Relaxed structures from a DFT study of C on Si's site near the interface of SiO2 on the polar faces of 4H-SiC

They can include metastable forms and reference structures, such as a clean host or a free molecule. Learned potentials proposed many of the starting structures, and made any amorphous part.

A periodic cell (C92H8O63Si119, charge +4), relaxed in r2SCAN:
282
Lattice="11.0972 0 0 -0.4268 11.089 0 -0.8096 0.6209 25.9901" pbc="T T T"
O 1.81 5.533 0.012
C 0.498 5.378 0.288
C 4.183 4.656 0.493
C 4.913 1.661 0.627
C 3.269 7.746 0.6
C 10.875 0.138 0.731
C 7.938 1.028 0.746
C 1.865 2.486 0.688
C 9.899 3.026 0.693
C 6.184 6.89 0.693
C 8.301 9.072 0.71
C 2.319 10.626 0.727
C 7.033 3.877 0.76
C 9.159 6.066 0.8
C 0.212 8.316 0.793
C 5.333 9.876 0.787
Si 3.01 5.961 1.09
Si 3.631 2.956 1.203
Si 0.466 3.569 1.238
Si 1.466 0.727 1.348
Si 6.545 2.185 1.35
Si 5.798 5.143 1.287
Si 7.845 7.362 1.327
Si 4.941 8.144 1.341
Si 1.935 8.879 1.32
Si 7.034 10.304 1.346
Si 4.031 11.085 1.349
Si 8.697 4.297 1.366
Si 10.002 9.543 1.376
Si 9.627 1.322 1.466
Si 10.789 6.673 1.473
C 2.761 5.887 3.031
C 3.622 2.931 3.13
C 0.599 3.677 3.14
C 1.475 0.717 3.229
C 6.595 2.166 3.226
C 8.735 4.378 3.24
C 5.748 5.137 3.184
C 7.899 7.341 3.213
C 4.905 8.109 3.214
C 1.921 8.847 3.206
C 7.047 10.332 3.223
C 4.039 11.066 3.229
C 9.607 1.419 3.297
C -0.213 6.602 3.279
C 10.017 9.556 3.251
Si 2.336 4.165 3.745
Si 3.189 1.214 3.839
Si 5.307 3.417 3.829
Si 7.446 5.618 3.849
Si 4.466 6.371 3.8
Si 1.518 7.115 3.813
Si 6.165 0.451 3.87
Si 0.214 1.94 3.872
Si 8.296 2.654 3.874
Si 10.437 4.87 3.865
Si 9.586 7.845 3.89
Si 6.607 8.585 3.854
Si 3.619 9.341 3.858
Si 0.635 10.069 3.864
Si 8.741 10.776 3.904
C 3.189 1.197 5.742
C 5.315 3.402 5.727
C 2.337 4.154 5.68
C 10.446 4.872 5.743
C 7.45 5.619 5.738
C 4.455 6.364 5.704
C 1.502 7.098 5.713
C 6.602 8.582 5.74
C 3.616 9.327 5.749
C 6.173 0.437 5.755
C 0.206 1.934 5.757
C 8.299 2.653 5.755
C 9.594 7.833 5.763
C 0.632 10.058 5.757
C 8.735 10.782 5.777
Si 5.734 5.131 6.348
Si 1.488 0.698 6.386
Si 9.588 1.425 6.376
Si 6.588 2.157 6.372
Si 3.611 2.917 6.364
Si 0.644 3.655 6.361
Si 8.733 4.38 6.361
Si 2.765 5.864 6.358
Si -0.205 6.6 6.355
Si 7.876 7.345 6.365
Si 4.889 8.087 6.365
Si 1.916 8.821 6.375
Si 10.025 9.558 6.395
Si 7.023 10.3 6.397
Si 4.04 11.048 6.387
C 0.647 3.647 8.25
C 8.734 4.375 8.242
C 5.727 5.13 8.234
C -0.206 6.598 8.235
C 7.867 7.349 8.237
C 1.479 0.691 8.28
C 9.582 1.412 8.255
C 6.583 2.144 8.257
C 3.611 2.906 8.27
C 2.761 5.857 8.262
C 4.889 8.08 8.259
C 1.909 8.813 8.268
C 10.016 9.555 8.278
C 7.017 10.297 8.286
C 4.035 11.038 8.283
Si 6.994 3.873 8.834
Si 9.17 6.13 8.824
Si 7.879 0.931 8.92
Si 4.883 1.666 8.939
Si 1.915 2.414 8.925
Si 10.042 3.125 8.854
Si 4.036 4.622 8.915
Si 1.061 5.361 8.909
Si 6.168 6.845 8.888
Si 3.193 7.578 8.914
Si 0.205 8.314 8.9
Si 8.303 9.061 8.906
Si 5.312 9.797 8.925
Si 2.334 10.537 8.914
Si -0.656 11.282 8.912
C 10.054 3.101 10.73
C 6.98 3.858 10.687
C 9.162 6.13 10.674
C 7.878 0.932 10.831
C 1.907 2.419 10.832
C 4.035 4.617 10.825
C 1.053 5.351 10.82
C 6.163 6.84 10.784
C 3.192 7.575 10.821
C 0.192 8.303 10.789
C 8.294 9.055 10.798
C 5.307 9.793 10.829
C 2.324 10.533 10.803
C -0.669 11.287 10.803
C 4.876 1.66 10.87
Si 8.709 4.384 11.111
Si 1.466 0.689 11.432
Si 5.759 5.109 11.403
Si -0.262 6.572 11.413
Si 7.871 7.316 11.4
Si 1.888 8.811 11.436
Si 10.005 9.555 11.415
Si 9.579 1.434 11.487
Si 6.599 2.176 11.47
Si 3.596 2.913 11.527
Si 0.602 3.635 11.485
Si 2.759 5.856 11.476
Si 4.893 8.073 11.484
Si 7.013 10.292 11.462
Si 4.011 11.01 11.501
C 8.767 4.306 12.838
C 1.479 0.672 13.283
C 5.828 5.069 13.275
C -0.281 6.526 13.306
C 7.909 7.256 13.286
C 1.878 8.789 13.302
C 10.017 9.55 13.276
C 7.023 10.271 13.343
C 6.623 2.169 13.395
C 0.573 3.617 13.424
C 2.789 5.853 13.376
C 4.923 8.047 13.418
C 4.015 10.972 13.415
C 9.588 1.439 13.454
C 3.586 2.913 13.485
Si 7.63 5.44 13.829
Si 8.349 2.873 13.921
Si 10.199 4.795 13.886
Si 1.415 7.074 13.931
Si 9.595 7.813 13.876
Si 0.61 10.043 13.919
Si 6.16 0.424 14.001
Si 3.154 1.141 14.019
Si 0.226 1.869 14.046
Si 5.347 3.41 14.002
Si 4.552 6.296 13.963
Si 6.659 8.524 13.999
Si 8.724 10.768 13.978
Si 2.241 4.195 14.087
Si 3.545 9.211 14.076
C 8.705 4.417 15.161
H 1.243 7.145 15.374
O 9.54 7.931 15.495
O 6.036 0.421 15.6
O 2.937 0.994 15.64
O 5.53 3.621 15.616
O 4.809 6.144 15.573
O 6.997 8.539 15.614
O 0.651 10.196 15.554
O 8.733 10.494 15.596
O 0.434 1.646 15.688
O 1.961 4.467 15.682
O 3.298 8.915 15.671
H 8.674 4.465 16.248
Si 8.491 8.982 16.183
Si 1.509 0.511 16.291
Si 5.184 4.897 16.569
Si 2.378 5.101 17.138
O 2.42 6.714 17.092
Si 3.054 8.209 17.148
Si 6.217 0.701 17.181
H 10.425 1.792 17.187
O 7.443 1.739 17.321
O 3.861 4.531 17.409
O 6.269 5.259 17.692
O 8.772 8.895 17.739
O 4.875 1.388 17.784
O 4.526 8.134 17.781
O 6.096 10.337 17.838
O 1.151 11.426 17.887
O 9.999 1.45 17.982
O 2.053 9.054 18.092
Si 8.589 2.078 18.418
O 1.483 4.541 18.355
O 8.715 3.696 18.566
Si 5.581 9.009 18.627
O 8.954 6.395 18.709
Si 8.379 7.893 18.955
O 6.767 7.988 19.021
Si 1.438 10.246 19.007
Si 4.549 2.17 19.177
O 2.986 2.564 19.291
Si 5.884 4.997 19.298
O 5.491 3.436 19.415
Si 8.703 5.006 19.528
Si 1.86 3.645 19.674
O 8.129 1.321 19.776
H 4.821 5.88 19.766
O 0.08 9.872 19.807
O 4.857 9.519 19.961
O 0.51 2.925 20.201
O 7.229 5.185 20.173
O 2.495 10.613 20.193
O 4.95 1.124 20.336
O 9.006 8.473 20.312
O 9.799 4.795 20.695
Si 4.051 10.71 20.665
O 2.386 4.601 20.912
Si 10.031 9.555 20.906
Si 8.641 1.062 21.279
Si -0.539 3.499 21.312
O 9.207 10.864 21.375
O 9.506 2.361 21.715
O 0.896 6.541 21.887
O 7.325 0.866 22.229
Si 1.598 5.104 22.233
O -0.441 8.823 22.25
O 4.501 10.569 22.219
O 0.392 4.049 22.553
Si 0.289 7.582 22.923
Si 5.587 11.445 23.041
O 2.507 5.398 23.553
O 5.163 1.466 23.83
O -0.755 6.645 23.938
O 1.39 8.031 23.984
O 8.111 4.322 24.138
O 4.297 3.729 24.237
O 9.641 2.018 24.293
O 5.075 6.073 24.26
O 4.112 8.376 24.267
O 2.486 10.28 24.336
O 8.751 10.359 24.346
O 6.145 10.579 24.291
O 0.015 11.301 24.298
O 2.579 1.738 24.367
O 6.84 8.193 24.355
Si 3.746 5.178 24.571
Si 4.094 2.233 24.714
Si 2.617 8.728 24.738
Si 5.404 7.553 24.801
Si 7.349 9.687 24.828
Si 9.636 11.652 24.841
Si 8.547 3.055 24.916
Si 1.512 11.432 24.865
C 9.937 6.382 25.108
O 7.318 1.937 25.377
O 8.686 6.651 25.35
H 1.02 3.059 25.58
H 6.291 4.49 25.653
H -0.633 8.913 25.687
H 4.543 10.507 25.685

A periodic cell (C92H8O63Si119), relaxed in r2SCAN:
282
Lattice="11.0972 0 0 -0.4268 11.089 0 -0.8096 0.6209 25.9901" pbc="T T T"
C 0.419 5.241 0.315
C 4.179 4.664 0.49
C 4.93 1.671 0.64
C 3.259 7.737 0.602
C 7.953 1.06 0.711
C 1.875 2.473 0.725
C 6.174 6.905 0.692
C 8.302 9.06 0.701
C 2.32 10.621 0.741
C 10.86 0.144 0.763
C 7.053 3.901 0.781
C 9.11 6.057 0.816
C 0.207 8.304 0.775
C 5.332 9.873 0.785
C 9.937 3.004 0.894
Si 2.939 5.948 1.033
Si 3.636 2.956 1.216
Si 6.597 2.194 1.338
Si 0.499 3.601 1.294
Si 5.799 5.159 1.291
Si 7.852 7.353 1.333
Si 4.927 8.153 1.333
Si 1.92 8.861 1.313
Si 7.053 10.357 1.258
Si 1.462 0.725 1.366
Si 8.715 4.317 1.442
Si 10.779 6.62 1.382
Si 10.008 9.527 1.367
Si 4.042 11.084 1.355
Si 9.599 1.34 1.523
C 2.748 5.875 3.021
C 3.624 2.93 3.141
C 1.472 0.708 3.244
C 6.596 2.17 3.229
C 0.614 3.664 3.196
C 5.742 5.138 3.188
C -0.224 6.588 3.24
C 7.884 7.339 3.221
C 4.894 8.104 3.21
C 1.913 8.838 3.203
C 10.011 9.543 3.248
C 7.045 10.336 3.186
C 4.038 11.064 3.233
C 8.725 4.37 3.295
C 9.596 1.393 3.35
Si 3.189 1.21 3.843
Si 5.314 3.411 3.83
Si 2.338 4.161 3.763
Si 4.452 6.367 3.786
Si 1.498 7.096 3.793
Si 6.604 8.595 3.832
Si 6.175 0.449 3.855
Si 0.209 1.934 3.892
Si 8.294 2.643 3.902
Si 10.443 4.87 3.876
Si 7.441 5.62 3.863
Si 9.589 7.825 3.871
Si 3.612 9.333 3.852
Si 0.626 10.057 3.863
Si 8.732 10.762 3.907
C 6.171 0.431 5.749
C 3.186 1.193 5.747
C 5.313 3.397 5.733
C 2.341 4.149 5.695
C 7.441 5.616 5.749
C 4.448 6.359 5.701
C 1.494 7.089 5.707
C 6.594 8.581 5.731
C 3.608 9.322 5.747
C 0.202 1.924 5.773
C 8.294 2.644 5.777
C 10.444 4.868 5.756
C 9.589 7.821 5.756
C 0.624 10.05 5.76
C 8.726 10.765 5.784
Si 1.482 0.69 6.39
Si 9.581 1.41 6.382
Si 6.583 2.152 6.378
Si 3.61 2.914 6.369
Si 0.642 3.65 6.366
Si 8.728 4.376 6.369
Si 5.725 5.128 6.352
Si 2.759 5.861 6.358
Si -0.212 6.594 6.357
Si 7.868 7.344 6.362
Si 4.884 8.082 6.358
Si 1.908 8.812 6.371
Si 10.015 9.545 6.394
Si 7.016 10.291 6.397
Si 4.036 11.043 6.383
C 0.644 3.639 8.249
C 8.73 4.368 8.246
C 5.722 5.124 8.238
C -0.212 6.593 8.237
C 7.862 7.344 8.237
C 1.476 0.682 8.284
C 9.578 1.401 8.256
C 6.577 2.138 8.26
C 3.609 2.898 8.275
C 2.756 5.852 8.264
C 4.884 8.074 8.257
C 1.904 8.806 8.267
C 10.012 9.545 8.28
C 7.011 10.29 8.288
C 4.031 11.032 8.282
Si 10.039 3.116 8.85
Si 6.989 3.869 8.837
Si 9.162 6.124 8.826
Si 7.872 0.928 8.917
Si 4.877 1.662 8.938
Si 1.907 2.411 8.921
Si 4.029 4.619 8.914
Si 1.052 5.356 8.905
Si 6.161 6.841 8.887
Si 3.185 7.574 8.91
Si 0.197 8.309 8.899
Si 8.295 9.056 8.905
Si 5.304 9.793 8.922
Si 2.327 10.532 8.912
Si -0.665 11.275 8.909
C 10.046 3.098 10.713
C 6.979 3.853 10.69
C 9.158 6.122 10.676
C 7.873 0.926 10.83
C 1.902 2.41 10.832
C 4.031 4.61 10.826
C 1.047 5.344 10.819
C 6.159 6.833 10.787
C 3.187 7.569 10.82
C 0.189 8.298 10.791
C 8.29 9.049 10.8
C 5.302 9.787 10.831
C 2.32 10.526 10.804
C -0.672 11.277 10.803
C 4.873 1.653 10.871
Si 8.727 4.357 11.11
Si 1.467 0.676 11.421
Si 5.764 5.094 11.396
Si -0.262 6.562 11.4
Si 7.876 7.301 11.393
Si 1.891 8.8 11.424
Si 10.008 9.544 11.403
Si 7.014 10.281 11.449
Si 9.582 1.427 11.462
Si 6.599 2.166 11.456
Si 3.594 2.899 11.509
Si 0.598 3.621 11.462
Si 2.758 5.844 11.46
Si 4.894 8.061 11.471
Si 4.012 11 11.489
C 8.731 4.333 12.835
C 1.468 0.669 13.282
C 5.806 5.074 13.279
C -0.292 6.527 13.301
C 7.892 7.266 13.29
C 1.87 8.79 13.3
C 10.006 9.552 13.273
C 7.011 10.274 13.341
C 9.576 1.445 13.447
C 6.611 2.171 13.391
C 0.556 3.616 13.42
C 2.775 5.852 13.369
C 4.909 8.048 13.42
C 4.007 10.975 13.418
C 3.572 2.909 13.481
Si 7.628 5.433 13.81
Si 8.347 2.873 13.894
Si 10.188 4.787 13.862
Si 4.545 6.29 13.939
Si 1.411 7.066 13.905
Si 9.588 7.807 13.853
Si 0.606 10.034 13.897
Si 8.72 10.767 13.95
Si 6.158 0.422 13.976
Si 3.147 1.134 13.999
Si 0.217 1.862 14.015
Si 5.339 3.405 13.975
Si 6.654 8.519 13.977
Si 2.238 4.185 14.051
Si 3.544 9.207 14.051
C 8.71 4.402 15.162
H 1.246 7.139 15.351
O 9.534 7.928 15.484
O 0.646 10.181 15.546
O 6.045 0.431 15.592
O 2.925 0.991 15.635
O 5.506 3.61 15.608
O 4.783 6.147 15.57
O 6.983 8.545 15.611
O 8.726 10.497 15.584
O 0.414 1.632 15.679
O 1.98 4.455 15.668
O 3.301 8.926 15.671
Si 8.483 8.982 16.149
H 8.69 4.442 16.249
Si 1.496 0.5 16.267
Si 5.175 4.896 16.539
H 10.37 1.726 17.08
Si 2.383 5.101 17.107
O 2.42 6.715 17.096
Si 3.048 8.214 17.127
Si 6.197 0.715 17.162
O 7.415 1.755 17.356
O 3.866 4.543 17.42
O 6.266 5.254 17.672
O 8.762 8.893 17.716
O 4.852 1.406 17.765
O 4.51 8.146 17.798
O 9.992 1.469 17.933
O 6.067 10.36 17.852
O 1.136 11.407 17.876
O 2.048 9.041 18.099
O 1.478 4.546 18.327
Si 8.595 2.082 18.413
O 8.716 3.699 18.588
Si 5.569 9.023 18.63
O 8.948 6.402 18.73
Si 8.375 7.911 18.94
O 6.76 8 19.012
Si 1.436 10.239 19.005
Si 4.533 2.181 19.159
O 2.972 2.579 19.298
Si 5.872 5.002 19.267
O 5.476 3.445 19.412
Si 8.694 5.01 19.543
Si 1.847 3.674 19.659
H 4.817 5.893 19.741
O 8.182 1.321 19.783
O 0.102 9.852 19.844
O 4.869 9.524 19.984
O 0.491 2.948 20.174
O 7.208 5.187 20.165
O 2.51 10.625 20.176
O 4.954 1.135 20.31
O 8.993 8.499 20.293
O 9.769 4.788 20.728
Si 4.06 10.726 20.675
O 2.367 4.645 20.881
Si 10.046 9.524 20.948
Si 8.668 1.052 21.295
Si -0.526 3.503 21.327
O 9.237 10.862 21.383
O 9.521 2.361 21.743
O 0.851 6.541 21.922
O 7.331 0.868 22.209
Si 1.6 5.137 22.235
O 4.512 10.619 22.227
O -0.497 8.764 22.281
O 0.44 4.023 22.535
Si 0.173 7.498 23.034
Si 5.605 11.48 23.071
O 2.547 5.415 23.521
O 5.197 1.521 23.836
O -0.855 6.626 23.953
O 1.357 8.025 23.976
O 4.284 3.736 24.236
O 5.092 6.076 24.262
O 6.792 8.248 24.306
O 4.072 8.348 24.257
O 2.464 10.261 24.332
O 8.719 10.46 24.332
O 6.155 10.63 24.317
O 0.013 11.308 24.321
O 2.605 1.714 24.368
O 9.801 2.129 24.353
O 9.264 4.648 24.4
Si 3.75 5.19 24.591
Si 4.102 2.243 24.747
Si 2.576 8.704 24.748
Si 5.391 7.571 24.812
Si 7.357 9.707 24.841
Si 10.072 0.614 24.886
Si 1.513 11.421 24.89
C 9.704 5.905 24.989
Si 8.874 3.218 25.137
O 7.492 2.189 25.316
O 8.519 6.584 25.364
H 1.017 3.072 25.617
H 6.299 4.524 25.678
H -0.634 8.897 25.669
H 4.493 10.501 25.684
O 0.947 6.138 25.952

A periodic cell (C92H8O63Si119, charge -1, net moment 1 μB), relaxed in r2SCAN:
282
Lattice="11.0972 0 0 -0.4268 11.089 0 -0.8096 0.6209 25.9901" pbc="T T T"
C 4.042 4.624 0.511
C 3.181 7.633 0.614
C 4.911 1.62 0.668
C 1.861 2.376 0.736
C 9.929 3.019 0.678
C 0.969 5.348 0.667
C 10.841 0.105 0.779
C 7.92 0.932 0.839
C 7.004 3.856 0.773
C 6.149 6.842 0.755
C 0.166 8.288 0.798
C 8.255 9.03 0.756
C 5.301 9.799 0.837
C 2.302 10.569 0.78
C 9.105 6.077 1.066
Si 3.6 2.888 1.232
Si 0.526 3.573 1.244
Si 2.752 5.861 1.174
Si 8.718 4.302 1.339
Si 5.73 5.099 1.304
Si 1.885 8.818 1.331
Si 1.433 0.663 1.386
Si 6.586 2.144 1.359
Si -0.277 6.579 1.401
Si 7.829 7.324 1.402
Si 4.875 8.07 1.364
Si 9.969 9.504 1.393
Si 7.015 10.283 1.381
Si 4.022 11.032 1.382
Si 9.607 1.366 1.475
C 2.743 5.845 3.127
C 3.599 2.891 3.165
C 0.59 3.623 3.185
C 5.713 5.096 3.21
C 4.861 8.063 3.249
C 1.891 8.802 3.231
C 1.452 0.671 3.268
C 9.589 1.386 3.333
C 6.575 2.135 3.256
C 8.711 4.329 3.263
C -0.231 6.572 3.281
C 7.842 7.327 3.293
C 9.987 9.517 3.277
C 7.011 10.285 3.272
C 4.018 11.028 3.264
Si 5.293 3.375 3.847
Si 2.309 4.122 3.789
Si 4.437 6.329 3.834
Si 1.479 7.068 3.845
Si 6.152 0.421 3.888
Si 3.166 1.175 3.86
Si 0.189 1.91 3.895
Si 8.284 2.622 3.893
Si 10.419 4.838 3.862
Si 7.429 5.578 3.858
Si 9.565 7.797 3.896
Si 6.568 8.56 3.892
Si 3.588 9.299 3.876
Si 0.603 10.026 3.881
Si 8.716 10.752 3.913
C 2.32 4.121 5.722
C 4.438 6.335 5.744
C 6.151 0.412 5.781
C 3.168 1.169 5.769
C 0.187 1.903 5.787
C 8.279 2.622 5.784
C 5.294 3.374 5.755
C 10.427 4.845 5.761
C 7.426 5.586 5.76
C 1.478 7.071 5.751
C 9.571 7.802 5.785
C 6.568 8.557 5.783
C 3.59 9.298 5.776
C 0.608 10.027 5.783
C 8.712 10.752 5.799
Si 1.463 0.67 6.401
Si 9.566 1.395 6.389
Si 6.569 2.134 6.389
Si 3.592 2.891 6.384
Si 0.621 3.629 6.376
Si 8.714 4.353 6.373
Si 5.715 5.104 6.368
Si 2.744 5.837 6.379
Si -0.232 6.571 6.371
Si 7.85 7.317 6.377
Si 4.864 8.059 6.39
Si 1.89 8.794 6.395
Si 9.997 9.527 6.407
Si 7 10.275 6.413
Si 4.018 11.022 6.401
C 1.462 0.67 8.299
C 9.565 1.391 8.269
C 6.566 2.127 8.276
C 3.596 2.886 8.292
C 0.628 3.627 8.264
C 8.719 4.355 8.26
C 5.712 5.109 8.258
C 2.743 5.838 8.287
C -0.227 6.578 8.256
C 7.849 7.328 8.257
C 4.868 8.06 8.287
C 1.89 8.794 8.292
C 9.997 9.533 8.297
C 7.001 10.279 8.308
C 4.017 11.019 8.302
Si 6.98 3.857 8.849
Si 9.149 6.11 8.84
Si 7.861 0.918 8.927
Si 4.866 1.652 8.947
Si 1.893 2.401 8.929
Si 10.025 3.106 8.86
Si 4.018 4.607 8.925
Si 1.037 5.344 8.917
Si 6.15 6.829 8.902
Si 3.171 7.562 8.928
Si 0.182 8.297 8.912
Si 8.283 9.043 8.917
Si 5.293 9.783 8.935
Si 2.314 10.522 8.924
Si -0.679 11.265 8.917
C 10.037 3.094 10.726
C 6.972 3.849 10.704
C 9.149 6.117 10.693
C 7.864 0.922 10.842
C 1.892 2.409 10.84
C 4.023 4.61 10.837
C 1.037 5.342 10.833
C 6.152 6.829 10.802
C 3.177 7.566 10.837
C 0.179 8.294 10.807
C 8.282 9.044 10.815
C 5.295 9.784 10.842
C 2.311 10.524 10.816
C -0.683 11.273 10.814
C 4.865 1.651 10.881
Si 8.719 4.353 11.121
Si 1.457 0.675 11.421
Si 5.757 5.092 11.405
Si -0.272 6.56 11.414
Si 7.868 7.298 11.406
Si 1.881 8.799 11.434
Si 9.999 9.542 11.414
Si 9.573 1.425 11.467
Si 6.591 2.164 11.465
Si 3.586 2.902 11.51
Si 0.589 3.621 11.468
Si 2.749 5.843 11.469
Si 4.886 8.059 11.478
Si 7.007 10.278 11.456
Si 4.007 10.998 11.491
C 8.725 4.338 12.847
C 1.462 0.678 13.28
C 5.801 5.08 13.288
C -0.299 6.533 13.32
C 7.887 7.27 13.306
C 1.864 8.797 13.311
C 10.003 9.558 13.287
C 7.008 10.278 13.347
C 6.605 2.176 13.401
C 0.55 3.626 13.424
C 2.768 5.859 13.377
C 4.905 8.054 13.423
C 4.007 10.981 13.415
C 9.57 1.451 13.451
C 3.568 2.923 13.475
Si 7.622 5.437 13.821
Si 8.341 2.878 13.904
Si 10.181 4.792 13.873
Si 4.539 6.298 13.94
Si 1.407 7.074 13.916
Si 9.582 7.815 13.871
Si 0.605 10.047 13.903
Si 6.157 0.426 13.98
Si 3.151 1.149 13.971
Si 0.211 1.875 14.008
Si 5.333 3.412 13.98
Si 6.648 8.526 13.984
Si 3.544 9.217 14.047
Si 8.715 10.776 13.954
Si 2.231 4.196 14.059
C 8.704 4.405 15.173
H 1.247 7.151 15.363
O 9.523 7.946 15.504
O 6.056 0.427 15.597
O 2.949 1.036 15.602
O 5.497 3.624 15.613
O 4.775 6.164 15.57
O 6.972 8.562 15.619
O 0.661 10.22 15.55
O 8.719 10.516 15.588
O 0.418 1.668 15.669
O 1.97 4.485 15.675
O 3.319 8.944 15.666
Si 1.523 0.557 16.231
Si 8.469 9.005 16.159
H 8.684 4.444 16.259
Si 5.169 4.914 16.539
H 10.374 1.757 17.128
Si 2.379 5.134 17.114
O 2.429 6.751 17.111
Si 3.075 8.245 17.126
Si 6.211 0.74 17.16
O 7.434 1.776 17.341
O 3.858 4.565 17.417
O 4.865 1.446 17.737
O 6.254 5.286 17.669
O 8.733 8.948 17.726
O 1.657 0.434 17.826
O 4.541 8.165 17.79
O 6.067 10.397 17.878
O 9.993 1.516 17.983
O 2.09 9.116 18.072
O 1.48 4.585 18.339
Si 8.583 2.137 18.427
O 8.696 3.76 18.554
O 8.919 6.469 18.716
Si 5.562 9.062 18.655
Si 1.461 10.338 18.934
Si 8.378 7.978 18.969
Si 4.526 2.207 19.134
O 6.766 8.076 19.088
O 2.957 2.576 19.241
Si 5.856 5.035 19.268
O 5.454 3.479 19.4
Si 8.673 5.068 19.518
O 0.017 10.045 19.579
Si 1.862 3.681 19.651
H 4.8 5.929 19.729
O 8.13 1.42 19.805
O 4.8 9.549 19.975
O 7.194 5.23 20.149
O 0.498 3.006 20.195
O 2.462 10.67 20.183
O 4.937 1.157 20.278
O 9.066 8.57 20.292
O 9.781 4.877 20.665
Si 4.022 10.767 20.677
Si -0.997 9.705 20.793
O 2.465 4.589 20.876
Si 8.649 1.151 21.316
Si -0.54 3.607 21.314
O 9.244 10.966 21.325
O 9.531 2.449 21.711
O 1.153 6.681 21.666
O -0.096 9.06 21.978
O 7.331 0.878 22.232
Si 1.683 5.215 22.16
O 4.479 10.67 22.218
O 0.413 4.233 22.487
Si 0.467 7.736 22.675
Si 5.61 11.463 23.097
O -0.812 6.964 23.351
O 2.551 5.461 23.497
O 1.499 8.043 23.843
O 5.201 1.466 23.917
O 7.842 3.951 23.894
O 4.171 3.689 24.248
O 6.14 10.463 24.232
O 9.705 1.99 24.3
O 5.045 6.023 24.331
O 4.143 8.346 24.329
O 2.582 1.655 24.391
O 6.865 8.11 24.435
O 2.507 10.239 24.414
O 8.733 10.326 24.38
O 0.004 11.223 24.359
C 10.107 6.364 24.518
Si 3.692 5.156 24.619
Si 4.074 2.197 24.778
Si 2.63 8.673 24.779
Si 8.501 2.997 24.89
O 9.01 6.103 24.91
Si 5.417 7.493 24.887
Si 7.345 9.632 24.888
Si 1.497 11.369 24.933
Si 9.617 11.631 24.902
O 0.173 6.105 25.17
O 7.455 1.734 25.431
H 1.007 2.957 25.629
H 6.278 4.45 25.663
H -0.673 8.904 25.691
H 4.522 10.452 25.735
